Computed values

Calculations on electrons as charge carriers in triclinic C5H12CuIN2S (space group P-1, no. 2) with r2SCAN + SOC yield a (S²σ/τ)_max at T = 300 K of 5.4 ×10¹⁰ W/(m K² s), a (S²σ/τ)_max at T = 600 K of 7.1 ×10¹⁰ W/(m K² s) and a (S²σ/τ)_max at T = 900 K of 8.6 ×10¹⁰ W/(m K² s). Calculations on MgSnSb2 (space group I-42d) (at 300 K) with r2SCAN+rVV10 yield a κph of 7.8 W/m-K, an isotopically pure lattice thermal conductivity of 7.9 W/m-K, a lattice thermal conductivity at a crystallite size of 100 nm of 2.9 W/m-K, a phonon thermal diffusivity of 6.8 mm²/s, an isochoric heat capacity per unit volume of 1.15 MJ/(m³ K) and a heat-capacity-weighted mean anharmonic linewidth relative to frequency (%) of 0.93. Calculations on sulvanite-type copper tantalum selenide (space group P-43m, no. 215) with r2SCAN (remark: signs depend on the cell's orientation) yield an ionic contribution to the electro-optic coefficient r41 of -0.13 pm/V. With r2SCAN + SOC, we obtain for electrons as charge carriers in rhombohedral SnSe2 (tin diselenide) (space group R-3m, no. 166) (remark: The undoped crystal's own electrons and holes change the coefficient by 10 μV/K or more up to 10¹⁸ per cm³ at 600 K and up to 10¹⁹ at 900 K, and the second set's often at heavier doping and lower temperature too. Those values hang on the gap, and on giving electrons and holes the same relaxation time. r2SCAN usually makes a gap too narrow. HSE06 gives these bands a gap of 0.95 eV) a thermopower at 300 K for a doping level of 1e+18 cm⁻³ of -463 μV K⁻¹, a thermopower at 300 K for a doping level of 1e+19 cm⁻³ of -269 μV K⁻¹, a thermopower at 300 K for a doping level of 1e+20 cm⁻³ of -102 μV K⁻¹ and a thermopower at 300 K for a doping level of 1e+21 cm⁻³ of -25 μV K⁻¹. Calculations on spinel cobalt chromite (space group Fd-3m, no. 227) with r2SCAN+U yield a maximum phonon frequency of 694 cm^-1, a first moment of the normalized phonon density of states of 407 cm^-1, a Debye temperature θD from the average phonon frequency of 780 K, a largest phonon DOS gap of 10 cm^-1, an energy of zero-point lattice vibrations of 75.6 meV per atom and a cV(298 K) of 0.554 J/g·K. With r2SCAN + SOC, we obtain for electrons as charge carriers in orthorhombic MgF2 (magnesium fluoride) (space group Pbcn, no. 60) a thermopower at 300 K for a doping level of 1e+18 cm⁻³ of -413 μV K⁻¹, a thermopower at 300 K for a doping level of 1e+19 cm⁻³ of -221 μV K⁻¹ and a thermopower at 300 K for a doping level of 1e+20 cm⁻³ of -72 μV K⁻¹. Calculations on hexagonal NdZn5 (space group P6/mmm, no. 191) with r2SCAN yield a dominant Raman mode frequency of 140 cm^-1. With r2SCAN+U, we obtain for monoclinic CaLaCrMoO6 (space group Pc, no. 7) a net magnetic moment μ of 0.10 μB/atom. With r2SCAN, we obtain for trigonal SrAlGeH (space group P3m1, no. 156) (T/K = 300) a median MFP of heat-carrying phonons of 40 nm, a median group velocity of heat-carrying phonons of 2.5 km/s and a median relaxation time τ of the heat carriers of 15 ps. Calculations on electrons in BaSr2AlO4F (space group I4/mcm) with HSE06 + SOC yield a thermopower at 300 K for a doping level of 1e+18 cm⁻³ of -422 μV K⁻¹, a thermopower at 300 K for a doping level of 1e+19 cm⁻³ of -244 μV K⁻¹, a thermopower at 300 K for a doping level of 1e+20 cm⁻³ of -139 μV K⁻¹ and a thermopower at 300 K for a doping level of 1e+21 cm⁻³ of -53 μV K⁻¹. Calculations on triclinic SrVF6 (space group P-1, no. 2) with r2SCAN+U and HSE06 yield a wavenumber of the most intense infrared band of 601 cm^-1, a maximum IR mode intensity of 790 km/mol, a total infrared absorption intensity of 2947 km/mol and a wavenumber of the highest-lying longitudinal polar phonon of 734 cm^-1. With r2SCAN+rVV10, we obtain for orthorhombic ThSe2 (thorium diselenide) (space group Pnma, no. 62) (T/K = 600) a frequency below which phonons contribute 50% of κL of 39 cm^-1 and a frequency below which phonons contribute 90% of κL of 133 cm^-1. With r2SCAN, we obtain for cubic BaSrCaSeO6 (space group F-43m, no. 216) (remark: signs depend on the cell's orientation) a d14 of -14.3 pC/N. With r2SCAN+U and HSE06, we obtain for monoclinic Ca2Mn2Si4O11(OH)4·2H2O (space group C2, no. 5) a maximum longitudinal piezoelectric stress coefficient of 0.16 C/m2, a maximum longitudinal piezoelectric strain constant of 1.8 pC/N, a largest shear piezoelectric strain coefficient of 3.3 pC/N, a magnitude of the hydrostatic piezoelectric coefficient dh of 0.7 pC/N, an effective g33 along the optimum direction of 29.2 mV m/N and a highest thickness coupling coefficient k_t² of 0.3 %. With r2SCAN, we obtain for tetragonal BaGa4 (space group I4/mmm, no. 139) an average phonon frequency of the Ba atoms of 91 cm^-1 and an average phonon frequency of the Ga atoms of 130 cm^-1. With HSE06 + SOC, we obtain for electrons in SeS2 (space group C2) a thermopower at 900 K for a doping level of 1e+18 cm⁻³ of -739 μV K⁻¹, a thermopower at 900 K for a doping level of 1e+19 cm⁻³ of -541 μV K⁻¹, a thermopower at 900 K for a doping level of 1e+20 cm⁻³ of -349 μV K⁻¹ and a thermopower at 900 K for a doping level of 1e+21 cm⁻³ of -186 μV K⁻¹.